Computed values

| Crystal | System | Method | Remark | Result |
|---|---|---|---|---|
| amorphous Mo2C with one Mo atom replaced by Nb | mean over sites | PBEsol on r2SCAN geometries | not checked against measurements; a learned potential made the glass | E_sub with μ_Nb and μ_Mo set to the bulk elements -0.39 eV |
| amorphous Cu50Ta50 with one Ta atom replaced by Hf | mean over sites | PBEsol on r2SCAN geometries | not checked against measurements; a learned potential made the glass; only 2 sites gave a value | E_sub with μ_Hf and μ_Ta set to the bulk elements -0.08 eV |
| tantalum replacing one cobalt atom in the outermost layer of the (110) surface of CoSi2 terminated by cobalt and silicon | - | BEEF-vdW on rescaled rev-vdW-DF2 geometries | the same calculation in rev-vdW-DF2 missed its lab check on pure metals | Ta_Co defect formation energy (μ_Ta from solid Ta, μ_Co from ferromagnetic bulk Co) 1.33 eV |
| Nb substituting for one Ti atom at a depth of 5.1 Å in Si/Ti-terminated TiSi(210) | axes b < c < a | rev-vdW-DF2 | this method missed its lab check on pure metals | ΔE_sub (Nb from Nb(s), Ti to Ti(s)) 0.28 eV |
| amorphous Ta75Si25 with one Ta atom replaced by K | mean over sites | RPBE on r2SCAN geometries | not checked against measurements; a learned potential made the glass | E_sub with μ_K and μ_Ta set to the bulk elements 6.13 eV |
| amorphous Ni50Zr50 with one Zr atom replaced by Pt | mean over sites | RPBE on r2SCAN geometries | not checked against measurements; a learned potential made the glass; only 2 sites gave a value | E_sub with μ_Pt and μ_Zr set to the bulk elements -1.15 eV |
| Zr substituting for one Ti atom at a depth of 0.2 Å in Si/Ti-terminated Ti5Si3(0001) | - | RPBE on rescaled rev-vdW-DF2 geometries | the same calculation in rev-vdW-DF2 missed its lab check on pure metals | ΔE_sub (Zr from Zr(s), Ti to Ti(s)) -0.12 eV; ΔE_seg (this site minus the equivalent site at 5.1 Å depth) -0.01 eV |
| Sc substituting for one Ru atom 0.8 Å beneath the stepped Ru(10-15) surface | - | RPBE on rescaled rev-vdW-DF2 geometries | the same calculation in rev-vdW-DF2 missed its lab check on pure metals | ΔE_sub (Sc from Sc(s), Ru to Ru(s)) -1.67 eV; ΔE_seg (this site minus the equivalent site at 3.9 Å depth) -1.22 eV |
| Nb in place of one Si atom 0.5 Å below the Si/Ti-terminated C54-TiSi2(131) surface | axes a < b < c | RPBE on rescaled rev-vdW-DF2 geometries | the same calculation in rev-vdW-DF2 missed its lab check on pure metals | ΔE_sub (Nb from Nb(s), Si to Si(s)) 0.31 eV; ΔE_seg (this site minus the equivalent site at 4.6 Å depth) -1.11 eV |
| (112) slab of tetragonal MoSi2 with one Nb atom substituted at the Mo site 5.0 Å below its Si-terminated surface | - | rev-vdW-DF2 | this method missed its lab check on pure metals | ΔE_sub (Nb from Nb(s), Mo to Mo(s)) 0.24 eV |
| TiN(100) with Zr in place of one N atom 2.1 Å below the surface | Zr relaxes off the site | RPBE on rescaled rev-vdW-DF2 geometries | the same calculation in rev-vdW-DF2 missed its lab check on pure metals; metastable, as a structure with a displaced host atom lies over 1 eV lower | ΔE_sub for Zr replacing N, bulk Zr and gas-phase NH3 − 3/2 H2 references 10.62 eV; ΔE_seg (this site minus the equivalent site at 4.3 Å depth) 0.44 eV |
| Ir substituting for one Cu atom at a depth of 1.2 Å in Cu(110) | - | RPBE on rescaled rev-vdW-DF2 geometries | the same calculation in rev-vdW-DF2 missed its lab check on pure metals | ΔE_sub (Ir from Ir(s), Cu to Cu(s)) 0.27 eV; ΔE_seg (this site minus the equivalent site at 3.7 Å depth) 0.08 eV |
| S_Ta defect at a depth of 0.6 Å in N-terminated ε-TaN(10-11) | S relaxes off the site | RPBE on rescaled rev-vdW-DF2 geometries | the same calculation in rev-vdW-DF2 missed its lab check on pure metals; metastable, as the impurity lies over 1 eV lower away from the site | S-for-Ta substitutional energy with μ(S) = E(H2S, gas) − E(H2, gas) and μ(Ta) = E(solid Ta) per atom 1.07 eV |
| Sc-terminated ScSi(010) surface with one Sc atom at 2.6 Å depth replaced by In | axes c < a < b | r2SCAN+rVV10 on rescaled rev-vdW-DF2 geometries | the same calculation in rev-vdW-DF2 missed its lab check on pure metals; run without spin, though it may be magnetic | ΔE_sub (In from InH3(g) − 3/2 H2(g), Sc to Sc(s)) 0.92 eV; ΔE_seg (this site minus the equivalent site at 4.8 Å depth) 0.01 eV |
| Sc in place of one Co atom 3.0 Å below the Co/Si-terminated CoSi(100) surface | - | RPBE on rescaled rev-vdW-DF2 geometries | the same calculation in rev-vdW-DF2 missed its lab check on pure metals; the clean slab may be magnetic | Sc_Co defect formation energy (μ_Sc from solid Sc, μ_Co from ferromagnetic bulk Co) 1.32 eV |
| one hydrogen atom incorporated on the silicon sublattice in the outermost plane of the silicon-terminated (10-12) face of TaSi2 | H sits at the side of the vacancy, whose formation is included | BEEF-vdW on rescaled rev-vdW-DF2 geometries | the same calculation in rev-vdW-DF2 missed its lab check on pure metals | ΔE_sub for H replacing Si, gas-phase ½ H2 and solid Si references 0.78 eV; ΔE_seg (this site minus the equivalent site at 4.2 Å depth) -1.82 eV |
| Nb incorporated at one Si lattice site lying 4.2 Å under the mixed Ru/Si termination of CsCl-type RuSi(110) | - | RPBE on rescaled rev-vdW-DF2 geometries | the same calculation in rev-vdW-DF2 missed its lab check on pure metals | ΔE_sub (Nb from Nb(s), Si to Si(s)) 0.60 eV |
| amorphous Mo2C with one Mo atom replaced by Re | mean over sites | PBEsol on r2SCAN geometries | not checked against measurements; a learned potential made the glass | E_sub with μ_Re and μ_Mo set to the bulk elements 0.24 eV |
| Pd in place of one Nb atom 4.6 Å below the Nb(110) surface | - | r2SCAN+rVV10 on rescaled rev-vdW-DF2 geometries | the same calculation in rev-vdW-DF2 missed its lab check on pure metals | ΔE_sub (Pd from Pd(s), Nb to Nb(s)) -0.93 eV |
| Ru in place of one Al atom 2.9 Å below the Al-terminated NiAl(100) surface | - | r2SCAN+rVV10 on rescaled rev-vdW-DF2 geometries | the same calculation in rev-vdW-DF2 missed its lab check on pure metals; the clean slab may be magnetic | ΔE_sub (Ru from Ru(s), Al to Al(s)) 1.61 eV |
| palladium incorporated substitutionally at one lattice site 2.0 Å into ferromagnetic nickel from its (111) surface | - | r2SCAN+rVV10 on rescaled rev-vdW-DF2 geometries | the same calculation in rev-vdW-DF2 missed its lab check on pure metals | Pd_Ni defect formation energy (μ_Pd from solid Pd, μ_Ni from ferromagnetic bulk Ni) 0.36 eV; ΔE_seg (this site minus the equivalent site at 4.0 Å depth) 0.09 eV |
| Ta on Zr's site in amorphous ZrB2 | mean over sites | PBEsol on r2SCAN geometries | not checked against measurements; a learned potential made the glass | E_sub with μ_Ta and μ_Zr set to the bulk elements 0.57 eV |
| amorphous Ru46W28N26 with one Ru atom replaced by Ta | mean over sites | PBEsol on r2SCAN geometries | not checked against measurements; a learned potential made the glass; only 2 sites gave a value | E_sub with μ_Ta and μ_Ru set to the bulk elements -1.37 eV |
| Pd substituting for one Rh atom at a depth of 4.3 Å in Rh(111) | - | RPBE on rescaled rev-vdW-DF2 geometries | the same calculation in rev-vdW-DF2 missed its lab check on pure metals | ΔE_sub (Pd from Pd(s), Rh to Rh(s)) 0.31 eV |
| Rh in place of one Ni atom 3.8 Å below the Ni-terminated δ-Ni2Si(100) surface | axes b < a < c | BEEF-vdW on rescaled rev-vdW-DF2 geometries | the same calculation in rev-vdW-DF2 missed its lab check on pure metals; the clean slab may be magnetic | Rh_Ni defect formation energy (μ_Rh from solid Rh, μ_Ni from ferromagnetic bulk Ni) -0.22 eV |
| Ge on Hf's site in amorphous Hf41Si11N48 | mean over sites | DFT (r2SCAN) | not checked against measurements; a learned potential made the glass | E_sub with μ_Ge and μ_Hf set to the bulk elements 3.82 eV |
| amorphous Ru46W28N26 with one W atom replaced by B | mean over sites | RPBE on r2SCAN geometries | not checked against measurements; a learned potential made the glass; only 2 sites gave a value | E_sub with μ_B and μ_W set to the bulk elements 1.23 eV |
| Rh substituting for one W atom at a depth of 4.6 Å in W(100) | - | BEEF-vdW on rescaled rev-vdW-DF2 geometries | the same calculation in rev-vdW-DF2 missed its lab check on pure metals | ΔE_sub (Rh from Rh(s), W to W(s)) 0.73 eV |
| substitutional vanadium on an zirconium site in a-Ru50Zr50 | mean over sites | RPBE on r2SCAN geometries | not checked against measurements; a learned potential made the glass; only 1 site gave a value | E_sub with μ_V and μ_Zr set to the bulk elements 1.12 eV |
| Hf in place of one Si atom 5.0 Å below the Ni/Si-terminated NiSi(010) surface | axes b < a < c | r2SCAN+rVV10 on rescaled rev-vdW-DF2 geometries | the same calculation in rev-vdW-DF2 missed its lab check on pure metals | ΔE_sub (Hf from Hf(s), Si to Si(s)) 0.82 eV |
| amorphous Ni55W45 with one W atom replaced by Li | mean over sites | RPBE on r2SCAN geometries | not checked against measurements; a learned potential made the glass; only 1 site gave a value | E_sub with μ_Li and μ_W set to the bulk elements 0.91 eV |
| substitutional vanadium on an ruthenium site in a-Ru70Ta30 | mean over sites | PBEsol on r2SCAN geometries | not checked against measurements; a learned potential made the glass | E_sub with μ_V and μ_Ru set to the bulk elements -0.34 eV |